Calculated properties

According to LDA, Mg4AuSn (space group R-3m) has an average DOS within approximately ±0.4 eV of the Fermi level of 0.375 states/eV per atom.
At the HSE12s level, Ge replacing Si (GeSi) in MgNiSi (space group I4/mmm) (on 1 of 10 sublattice sites) shows an average DOS within approximately ±0.4 eV of the Fermi level of 0.305 states/eV per atom.
At the HSE06 level, Mo replacing Si (MoSi) in Hf3Si2 (space group P4/mbm) (on 1 of 12 sublattice sites) shows an average DOS within approximately ±0.4 eV of the Fermi level of 0.470 states/eV per atom.
At the r²SCAN level, a neutral Na vacancy (site 4 of 5) in Na8Cu5O10 (space group Cm) (46-atom cell) shows an average DOS within approximately ±0.4 eV of the Fermi level of 0.178 states/eV per atom, a spin polarization around the Fermi energy of 80.94 %, a total spin moment ms of the cell of 5 μ_B and a largest local spin magnetic moment μ_spin of 0.544 μ_B.
According to r²SCAN, Pt9CuSn2 (space group P4/mmm) has an average DOS within approximately ±0.4 eV of the Fermi level of 0.720 states/eV per atom.
At the optB88-vdW level, a neutral Zr-site vacancy (VZr) (site 1 of 3) in HfZr6N7 (space group C2/m) (28 atoms/cell) shows an average DOS within approximately ±0.4 eV of the Fermi level of 0.287 states/eV per atom.
At the PBEsol level, a neutral Au-site vacancy (VAu) (site 1 of 2) in ZrAu3 (space group Pmmn) (32 atoms/cell) shows an average DOS within approximately ±0.4 eV of the Fermi level of 0.462 states/eV per atom.
According to r²SCAN, MgRh4In3 (space group I4/mmm) has an average DOS within approximately ±0.4 eV of the Fermi level of 0.246 states/eV per atom.
According to HSE06, Ti3RhCo2Ir6 (space group P2/m) has an average DOS within approximately ±0.4 eV of the Fermi level of 0.524 states/eV per atom.
At the TASK level, PrNi5 (space group P6/mmm) shows an average DOS within approximately ±0.4 eV of the Fermi level of 1.178 states/eV per atom, a spin polarization around the Fermi energy of 75.26 % and a largest local spin magnetic moment μ_spin of 1.952 μ_B.
At the PBEsol level, Cr3Pd (space group Pm-3n) shows an average DOS within approximately ±0.4 eV of the Fermi level of 1.362 states/eV per atom, a Hill shear modulus of 65.29 GPa, a Young's modulus (Voigt–Reuss–Hill average) of 180.7 GPa, an elastic constant C11 of 422.3 GPa, an elastic constant C12 of 178.4 GPa and an elastic constant C44 of 41.81 GPa.
According to r²SCAN+D3(BJ), As substituting for P in Nb4InC2P (space group P-6m2) (1 in 4) has an average DOS within approximately ±0.4 eV of the Fermi level of 0.389 states/eV per atom.
At the rev-vdW-DF2 level, TiMo2NbC4 (space group P-1) shows an average DOS within approximately ±0.4 eV of the Fermi level of 0.317 states/eV per atom.
According to PBEsol, Ca2CoPtN (space group P4/mmm) has an average DOS within approximately ±0.4 eV of the Fermi level of 0.548 states/eV per atom.
According to LDA, a neutral Zr-site vacancy (VZr) (8-fold site) in Zr2Sb (space group I4/mmm) (30 atoms/cell) has an average DOS within approximately ±0.4 eV of the Fermi level of 0.771 states/eV per atom.
According to HSE06, MgLaSn (space group P4/nmm) has an average DOS within approximately ±0.4 eV of the Fermi level of 0.599 states/eV per atom.
According to r²SCAN, a neutral Co vacancy (site 3 of 3) in Co3Ni5 (space group Pmm2) (32-atom cell) has an average DOS within approximately ±0.4 eV of the Fermi level of 1.023 states/eV per atom, a spin polarization around the Fermi energy of -72.81 %, a total spin moment ms of the cell of 35.39 μ_B and a largest local spin magnetic moment μ_spin of 2.031 μ_B.
At the r²SCAN+SOC level, neutral antisite Ag on the Cu sublattice (AgCu) (site 1 of 2) in AgCu2I4 (space group I-4) (35 atoms/cell) shows an average DOS within approximately ±0.4 eV of the Fermi level of 0.665 states/eV per atom.
At the HSE06 level, HfZrTa4Mo2C6 (space group Pm) shows an average DOS within approximately ±0.4 eV of the Fermi level of 0.169 states/eV per atom and a ΔE_mix vs. R3m HfTa2MoC3 and R3m ZrTa2MoC3 of 0.285 meV/atom.
At the PBEsol level, a neutral Ge-site vacancy (VGe) in Ba4GeP (space group Fddd) (24 atoms/cell) shows an average DOS within approximately ±0.4 eV of the Fermi level of 0.802 states/eV per atom.
According to AM05, YAg7Al5 (space group C2) has an average DOS within approximately ±0.4 eV of the Fermi level of 0.293 states/eV per atom.
At the WC level, Mg2La3In4 (space group C2/m) shows an average DOS within approximately ±0.4 eV of the Fermi level of 0.683 states/eV per atom.
At the r²SCAN level, a neutral Ga-site vacancy (VGa) (next to 2 As and 2 Sb) in In3Ga3AsSb5 (space group Cm) (36 atoms/cell) shows an average DOS within approximately ±0.4 eV of the Fermi level of 0.284 states/eV per atom.
According to rev-vdW-DF2, ZrW2Te6 (space group P-31m) has an average DOS within approximately ±0.4 eV of the Fermi level of 0.564 states/eV per atom.
At the LDA level, Li replacing Ga (LiGa) in Zr5Co2Ga (space group I4/mcm) (on 1 of 4 sublattice sites) shows an average DOS within approximately ±0.4 eV of the Fermi level of 1.185 states/eV per atom.
According to optB88-vdW, Hf3Nb3CoSb2 (space group P-62m) has an average DOS within approximately ±0.4 eV of the Fermi level of 0.660 states/eV per atom.
At the r²SCAN+rVV10 level, Zr replacing La (ZrLa) in CaLa2CoO6 (space group R-3) (on 1 of 8 sublattice sites) shows an average DOS within approximately ±0.4 eV of the Fermi level of 0.115 states/eV per atom, a spin polarization around the Fermi energy of -55.14 %, a total spin moment ms of the cell of 7 μ_B and a largest local spin magnetic moment μ_spin of 3.026 μ_B.
At the HSE06 level, Mg3Ag3Sn (space group P6_3/m) shows an average DOS within approximately ±0.4 eV of the Fermi level of 0.233 states/eV per atom.
At the SOGGA level, a neutral C-site vacancy (VC) in Zr3C2S (space group P6_3/mmc) (48 atoms/cell) shows an average DOS within approximately ±0.4 eV of the Fermi level of 0.275 states/eV per atom.
At the r²SCAN level, a sheet of Hf2TiTe6 (remark: doubtful) shows an average DOS within approximately ±0.4 eV of the Fermi level of 0.282 states/eV per atom.
At the r²SCAN level, a neutral Pt-site vacancy (VPt) in PtPd3In4 (space group R3) (32 atoms/cell) (remark: doubtful) shows an average DOS within approximately ±0.4 eV of the Fermi level of 0.288 states/eV per atom.
According to HSE06, In substituting for Pd in SrPdZnGe2 (space group I-4m2) (1 in 5) has an average DOS within approximately ±0.4 eV of the Fermi level of 0.238 states/eV per atom.